First-principles data

hybrid DFT (HSE06) gives TiIr (Cmmm) (+1.5% biaxial strain in the (001) plane, other dimensions held) an average DOS within approximately ±0.2 eV of the Fermi level of 0.301 states/eV per atom, a mean Fermi velocity ⟨v_F⟩ of 4.002 10⁵ m/s, a strain energy per atom of 12.31 meV per atom and an average in-plane normal stress (+ tensile, − compressive) of 8.666 GPa.
hybrid DFT (HSE06) predicts that Nb2GaC MAX phase (ε_biax = +2.4% in the (11-20) plane) has an average DOS within approximately ±0.2 eV of the Fermi level of 0.350 states/eV per atom, a strain energy per atom of 20.23 meV per atom and an average in-plane normal stress (+ tensile, − compressive) of 8.840 GPa.
DFT (PBEsol) gives intermetallic W2RuCu (Cmmm, No. 65) (in the unit cell of W2RuPt) an average DOS within approximately ±0.2 eV of the Fermi level of 0.620 states/eV per atom, a ħω_p (directional average) of 5.686 eV and a ρ × λ (directional average) of 9.323 10⁻¹⁶ Ω m².
hybrid DFT (HSE06) predicts that copper gallium sulfide (CuGa2S4) (I-4, No. 82) (remark: doubtful: the run may have ended in a false, metastable or unconverged electronic or spin state) has an average DOS within approximately ±0.2 eV of the Fermi level of 0.657 states/eV per atom.
hybrid DFT (HSE06) predicts that intermetallic CaAgGa3 (I-4m2, No. 119) (in the unit cell of CaMgGa3) has an average DOS within approximately ±0.2 eV of the Fermi level of 0.319 states/eV per atom.
DFT-LDA predicts that TaRhNi4 (F-43m) (+1.5% biaxial strain in the (001) plane, other dimensions held) has an average DOS within approximately ±0.2 eV of the Fermi level of 1.204 states/eV per atom.
DFT (PBEsol) predicts that ScTiCo4 (F-43m) has an average DOS within approximately ±0.2 eV of the Fermi level of 1.096 states/eV per atom, a shear modulus (VRH average) of 96.97 GPa, a polycrystalline Young's modulus (Hill) of 251.2 GPa, a single-crystal elastic constant C11 of 301.4 GPa, a single-crystal elastic constant C12 of 155.6 GPa and a single-crystal elastic constant C44 of 117.3 GPa.
optB86b-vdW predicts that zirconium silver aluminum silicide (Zr3AgAl3Si2) (P-62m, No. 189) has an average DOS within approximately ±0.2 eV of the Fermi level of 0.645 states/eV per atom.
r2SCAN-L predicts that intermetallic HfCuSn (P-6m2, No. 187) has an average DOS within approximately ±0.2 eV of the Fermi level of 0.387 states/eV per atom.
WC predicts that MgHg2SSe2 (P3m1, No. 156) has an average DOS within approximately ±0.2 eV of the Fermi level of 0.347 states/eV per atom.
DFT (r2SCAN) predicts that AuGeTe4 (C2/m, No. 12) (ε_biax = +1.2% in the (010) plane) has an average DOS within approximately ±0.2 eV of the Fermi level of 0.482 states/eV per atom, a strain energy per atom of 1.221 meV per atom and an average in-plane normal stress (+ tensile, − compressive) of 0.535 GPa.
r2SCAN+SOC gives In3AlN2As2 (R3m, No. 160) an average DOS within approximately ±0.2 eV of the Fermi level of 0.085 states/eV per atom.
hybrid DFT (HSE06) gives trigonal BaSi2 (P-3m1) (+2.4% uniaxial strain along [0001], other dimensions held) an average DOS within approximately ±0.2 eV of the Fermi level of 0.182 states/eV per atom, a mean Fermi velocity ⟨v_F⟩ of 6.046 10⁵ m/s and an applied uniaxial stress (σ > 0 for tension) of 2.015 GPa.
MS1 gives calcium palladium copper phosphide (Ca2PdCuP2) (P-6m2, No. 187) an average DOS within approximately ±0.2 eV of the Fermi level of 0.181 states/eV per atom.
DFT (r2SCAN) gives In2Al2N3Sb (Pm, No. 6) an average DOS within approximately ±0.2 eV of the Fermi level of 0.120 states/eV per atom.
DFT-LDA gives intermetallic Sr2AgGa (Fm-3m, No. 225) an average DOS within approximately ±0.2 eV of the Fermi level of 0.734 states/eV per atom, a mean Fermi velocity ⟨v_F⟩ of 4.207 10⁵ m/s, a shear modulus (VRH average) of 18.18 GPa, a polycrystalline Young's modulus (Hill) of 47.17 GPa, a single-crystal elastic constant C11 of 51.54 GPa and a single-crystal elastic constant C12 of 32.35 GPa.